Simulation summary

Task: estimate the r2SCAN meta-GGA result for the (0 1 0) facet of orthorhombic TaPtAl$_{2}$ in Pmc2$_{1}$ (thickness t = 5.7 Å) (remark: doubtful: it includes the strain energy of another functional's geometry).
Answer: γ$_{surf}$ 2.3 J m-2

Task: estimate the r²SCAN+D3(BJ) result for the (11-20) surface of CaFI in P63/mmc (8.3 Å film) (remark: doubtful: it includes the strain energy of another functional's geometry).
Answer: γ$_{surf}$ 0.2 J m-2

Q: What does r2SCAN meta-GGA give for the (1 0 0) facet of orthorhombic Si$_{3}$C$_{2}$Ge in Imm2 (thickness t = 9.7 Å) (remark: doubtful: it includes the strain energy of another functional's geometry)?
A: The γ$_{surf}$ is 1.4 J m-2.

Task: estimate the MACE-MPA-0 (machine-learned potential) result for the (11-20) facet of rhombohedral GaInPSb in R3m (thickness t = 4.2 Å).
Answer: γ$_{surf}$ 0.4 J m-2

Task: estimate the AM05 result for the (1 0 0) facet of monoclinic tungsten diphosphide (thickness t = 7.4 Å) (remark: doubtful: it includes the strain energy of another functional's geometry).
Answer: γ$_{surf}$ 1.8 J m-2

Q: What does r2SCAN meta-GGA give for the (101) surface of Zr2Rh in I4/mcm (10.5 Å film)?
A: The γ$_{surf}$ is 1.8 J m-2.

Task: estimate the revPBE result for the (1 0 0) facet of tetragonal TaNiAl$_{2}$ in I-4m2 (thickness t = 5.6 Å) (remark: doubtful: it includes the strain energy of another functional's geometry).
Answer: γ$_{surf}$ 1.9 J m-2

Q: What does bond-order (force field) give for the (1 1 0) facet of cadmium telluride (CdTe) (thickness t = 11.5 Å)?
A: The γ$_{surf}$ is 0.6 J m-2.

Task: estimate the DFT (PBE) result for the (10-10) surface of Ta2NbC3 in P-3m1 (13.7 Å film).
Answer: γ$_{surf}$ 3.2 J m-2

Task: estimate the DFT-LDA result for the (11-20) facet of hcp silver in P6$_{3}$/mmc (thickness t = 7.3 Å) (remark: doubtful: it includes the strain energy of another functional's geometry).
Answer: γ$_{surf}$ 1.3 J m-2
When Ag (Fm-3m) is measured, the mean surface energy is 1.12 J/m² (polycrystal).

Task: estimate the r2SCAN meta-GGA result for the (11-20) surface of In2AsSb in P3m1 (4.4 Å film).
Answer: γ$_{surf}$ 0.4 J m-2

Q: What does r2SCAN meta-GGA give for the (0 1 0) facet of orthorhombic HfTiN$_{2}$ in Pmmn (thickness t = 4.4 Å)?
A: The γ$_{surf}$ is 1.6 J m-2.

Q: What does DFT (PBEsol) give for the (1 1 0) facet of orthorhombic TaTiSi$_{4}$ in F222 (thickness t = 6.2 Å)?
A: The γ$_{surf}$ is 2.7 J m-2.

Task: estimate the DFT (PBE) result for the (1 0 0) facet of orthorhombic Ga$_{2}$AlP$_{3}$ in Imm2 (thickness t = 7.7 Å) (remark: doubtful: it includes the strain energy of another functional's geometry).
Answer: γ$_{surf}$ 0.8 J m-2

Task: estimate the rev-vdW-DF2 result for the (10-10) facet of trigonal CSi$_{2}$ in P-3m1 (thickness t = 8.3 Å) (remark: doubtful: it includes the strain energy of another functional's geometry).
Answer: γ$_{surf}$ 1.4 J m-2

Task: estimate the EAM (force field) result for the (010) surface of Pt2AuAg in C2/m (7.0 Å film).
Answer: γ$_{surf}$ 1.7 J m-2

Task: estimate the PET-OMat-S (machine-learned potential) result for the YMn2GeC (100) surface in Cmcm (7.4 Å thick).
Answer: γ$_{surf}$ 1.7 J m-2

Task: estimate the DFT (PBE) result for the (001) surface of rock-salt ScN in Fm-3m (11.3 Å film).
Answer: γ$_{surf}$ 1.2 J m-2

Q: What does PET-OMat-S (machine-learned potential) give for the (0 1 0) facet of monoclinic Bi$_{3}$SbS$_{2}$Te$_{4}$ in Cm (thickness t = 4.2 Å)?
A: The γ$_{surf}$ is 0.2 J m-2.

Task: estimate the PET-OMat-S (machine-learned potential) result for the (0 0 1) facet of monoclinic RuNiGeSi in P2$_{1}$ (thickness t = 4.7 Å).
Answer: γ$_{surf}$ 1.5 J m-2

Q: What does SevenNet-0 (machine-learned potential) give for the (1 0 0) facet of monoclinic Ni$_{2}$GeSi in P2$_{1}$ (thickness t = 13.7 Å)?
A: The γ$_{surf}$ is 0.3 J m-2.

Q: What does DFT (PBE) give for the (11-20) facet of hexagonal lithium phosphide (thickness t = 4.2 Å)?
A: The γ$_{surf}$ is 0.6 J m-2.

Task: estimate the DFT (PBE) result for the (001) surface of ZnWO4 in P2/c (10.0 Å film).
Answer: γ$_{surf}$ 0.8 J m-2

Q: What does PBE+D3(BJ) give for the (1 1 0) facet of sodium chloride (NaCl) (thickness t = 16.1 Å) (remark: doubtful: it includes the strain energy of another functional's geometry)?
A: The γ$_{surf}$ is 0.5 J m-2.
In the lab, NaCl (Fm-3m) shows a surface energy of 0.3 J/m² (experimental).